Simulation summary

FePd6Au3 (P21/m) by r2SCAN → mean Bader charge (Fe) 0.86 e, mean Bader charge (Pd) -0.09 e, mean Bader charge (Au) -0.11 e
Cr4Zr3NbF24 (Pm) by r2SCAN+U → mean Bader charge (Cr) 1.67 e, mean Bader charge (Zr) 2.89 e, mean Bader charge (Nb) 2.73 e, mean Bader charge (F) -0.75 e